Calculated properties

underdense amorphous InGaZnO4 of density 5.53 g/cm³, Ga atom (bonded to 4 O; 2.93 Å from the defect) at interstitial H (charge -1; as a hydroxyl; nearest metals Zn at 2.3 Å, In at 2.6 Å, Zn at 2.9 Å, In at 2.9 Å and Ga at 2.9 Å)
functional: LAK on r²SCAN geometries
remark: such values missed their lab check; a learned potential made the glass; metals trap two of the electrons, and in HSE06 such forms are almost never as stable as charge +1
⁷¹Ga quadrupolar coupling constant C_Q: -14.2 MHz

amorphous In-Ga-Zn oxide (In:Ga:Zn = 3:2:1), Ga atom (bonded to 4 O at 1.81 to 1.91 Å), defect-free, quenched sample 1
functional: r²SCAN with semicore states
remark: such values missed their lab check; a learned potential made the glass
⁷¹Ga quadrupolar coupling constant C_Q: 20.1 MHz

amorphous In-Ga-Zn oxide (In:Ga:Zn = 1:3:6), Ga atom (bonded to 4 O; 2.96 Å from the defect) at interstitial H (charge -1; as H on metal; nearest metals Zn at 1.7 Å, Zn at 1.7 Å, Zn at 2.9 Å, Ga at 3.0 Å and Zn at 3.3 Å)
functional: LAK on r²SCAN geometries
remark: such values missed their lab check; a learned potential made the glass; usually not the lowest form at this charge; includes a lasting rearrangement of the glass
⁷¹Ga quadrupolar coupling constant C_Q: -12.6 MHz

In-Ga-Zn oxide (amorphous, 2:2:1 metal atomic ratio), Ga atom (bonded to 4 O at 1.78 to 1.90 Å), quenched structure 7, no defects
functional: r²SCAN
remark: such values missed their lab check; a learned potential made the glass
⁷¹Ga quadrupolar coupling constant C_Q: -19.9 MHz
quadrupolar asymmetry: 0.09

In-Ga-Zn oxide (amorphous, 1:3:2 metal atomic ratio), Ga atom (bonded to 4 O; 2.38 Å from the defect) at an O vacancy (charge +2; the missing O was bonded to 2 In and 1 Ga; nearest metals Ga at 2.0 Å, Ga at 2.4 Å, In at 2.4 Å, In at 3.0 Å and Ga at 3.0 Å)
functional: r²SCAN
remark: such values missed their lab check; a learned potential made the glass; includes a lasting rearrangement of the glass
⁷¹Ga quadrupolar coupling constant C_Q: 20.5 MHz
quadrupolar asymmetry: 0.42

In-Ga-Zn oxide (amorphous, 1:2:1 metal atomic ratio), Ga atom (bonded to 5 O; 3.63 Å from the defect) at an O vacancy (charge 0; the missing O was bonded to 1 Ga and 3 Zn; nearest metals Zn at 1.5 Å, Zn at 1.6 Å, Zn at 1.6 Å, Ga at 2.7 Å and In at 3.5 Å)
functional: HSE06 on r²SCAN geometries
remark: such values missed their lab check; a learned potential made the glass; the sign means little, as η is near 1
⁷¹Ga quadrupolar coupling constant C_Q: 8.8 MHz

amorphous In-Ga oxide (In:Ga = 1:1), Ga atom (bonded to 4 O; 3.47 Å from the defect) at interstitial H (charge +1; as a hydroxyl; nearest metals In at 2.7 Å, In at 2.7 Å, In at 2.9 Å, Ga at 2.9 Å and In at 3.0 Å)
functional: LAK on r²SCAN geometries
remark: such values missed their lab check; a learned potential made the glass
⁷¹Ga quadrupolar coupling constant C_Q: -14.0 MHz

amorphous InGaO_x (In/Ga = 2/1), Ga atom (bonded to 5 O; 2.41 Å from the defect) at interstitial H (charge -1; as a hydroxyl; nearest metals Ga at 2.4 Å, In at 2.5 Å, Ga at 2.6 Å, In at 2.6 Å and In at 2.7 Å)
functional: LAK on r²SCAN geometries
remark: such values missed their lab check; a learned potential made the glass; metals trap two of the electrons, and in HSE06 such forms are almost never as stable as charge +1
⁷¹Ga quadrupolar coupling constant C_Q: 28.2 MHz

amorphous In-Ga oxide (In:Ga = 3:1), Ga atom (bonded to 4 O; 3.35 Å from the defect) at an O vacancy holding one H (charge +1; as H on metal; the missing O was bonded to 2 In and 2 Ga; nearest metals Ga at 2.0 Å, In at 2.1 Å, Ga at 2.3 Å, In at 2.7 Å and Ga at 3.3 Å)
functional: HSE06 on r²SCAN geometries
remark: such values missed their lab check; a learned potential made the glass; the sign means little, as η is near 1
⁷¹Ga quadrupolar coupling constant C_Q: -12.2 MHz

In-Ga-Zn oxide (amorphous, 4:2:3 metal atomic ratio), Ga atom (bonded to 4 O at 1.85 to 1.87 Å), quenched structure 4, no defects
functional: LAK on r²SCAN geometries
remark: such values missed their lab check; a learned potential made the glass
⁷¹Ga quadrupolar coupling constant C_Q: 39.7 MHz

amorphous GaZnO_x (Ga/Zn = 5/1), Ga atom (bonded to 4 O; 3.25 Å from the defect) at interstitial H (charge -1; as H on metal; nearest metals Ga at 1.5 Å, Ga at 2.0 Å, Ga at 3.2 Å, Zn at 3.3 Å and Ga at 3.6 Å)
functional: HSE06 on r²SCAN geometries
remark: such values missed their lab check; a learned potential made the glass; usually not the lowest form at this charge; includes a lasting rearrangement of the glass
⁷¹Ga quadrupolar coupling constant C_Q: -25.9 MHz

amorphous Ga-Zn oxide (Ga:Zn = 2:1), Ga atom (bonded to 4 O at 1.81 to 1.91 Å) (the lower in coupling of 2 such), defect-free, quenched sample 2
functional: HSE06 on r²SCAN geometries
remark: such values missed their lab check; a learned potential made the glass
⁷¹Ga quadrupolar coupling constant C_Q: -19.2 MHz

In-Ga-Zn oxide (amorphous, 1:4:1 metal atomic ratio), Ga atom (neighbours O at 1.81, 1.81 and 1.90 Å; H at 1.59 Å; nearest metal Zn at 3.11 Å; 1.59 Å from the defect) at an O vacancy holding one H (charge +1; as H on metal; the missing O was bonded to 3 Ga; nearest metals Ga at 1.8 Å, Ga at 2.0 Å, Ga at 2.1 Å, Ga at 2.8 Å and Ga at 3.4 Å)
functional: LAK on r²SCAN geometries
remark: such values missed their lab check; a learned potential made the glass
⁷¹Ga quadrupolar coupling constant C_Q: 19.6 MHz
quadrupolar asymmetry: 0.32

glassy Ga2O3, Ga atom (bonded to 4 O at 1.83 to 1.90 Å) (the higher in coupling of 2 such), quenched structure 1, no defects
functional: HSE06 on r²SCAN geometries
remark: such values missed their lab check; a learned potential made the glass
⁷¹Ga quadrupolar coupling constant C_Q: -21.2 MHz

In-Ga-Zn oxide (amorphous, 3:1:2 metal atomic ratio), Ga atom (bonded to 4 O at 1.82 to 1.93 Å), quenched structure 2, no defects
functional: r²SCAN
remark: such values missed their lab check; a learned potential made the glass
⁷¹Ga quadrupolar coupling constant C_Q: 21.4 MHz
quadrupolar asymmetry: 0.41

In-Ga-Zn oxide (amorphous, 2:1:2 metal atomic ratio), Ga atom (with a share of the trapped electrons; neighbours O at 1.88, 1.90 and 1.92 Å; nearest metal In at 2.59 Å; 2.57 Å from the defect) at an O vacancy holding one H (charge -1; as H on metal; the missing O was bonded to 2 Ga and 1 Zn; nearest metals Zn at 1.7 Å, Ga at 1.8 Å, Ga at 2.6 Å, Zn at 2.9 Å and In at 3.2 Å)
functional: HSE06 on r²SCAN geometries
remark: such values missed their lab check; a learned potential made the glass; it may ionize in a larger cell; metals trap two of the electrons, and in HSE06 such forms are almost never as stable as charge +1; includes a lasting rearrangement of the glass
⁷¹Ga quadrupolar coupling constant C_Q: -20.5 MHz
quadrupolar asymmetry: 0.47